| compound | symmetry | system | method | result |
|---|---|---|---|---|
| YbMnO3 | Pnma | - | r²SCAN | elongation of the equilibrium crystal shape 1.04; flatness of the minimum-surface-energy crystal shape 1.04; area-weighted mean surface energy from the Wulff construction 1.26 J/m^2; formation energy at a particle size of 5 nm -2.725 eV/atom; Wadell sphericity of the Wulff polyhedron 0.92 |
| CrSn24Ge7Te32 | R3m | - | r²SCAN+rVV10 | density 6.29 g cm⁻³; ΔE vs. competing phases 37 meV per atom; cohesive energy per atom 3.26 eV/atom; N(EF) 0.08 per eV per atom |
| W2NCl9 | P21/c | - | r²SCAN+rVV10 | density 3.93 g cm⁻³; ΔE vs. competing phases 1 meV per atom; cohesive energy per atom 3.85 eV/atom |
| BaPt3Au2 | P6/mmm | (11-20) surface | r²SCAN | E_surf 1.26 J/m^2 |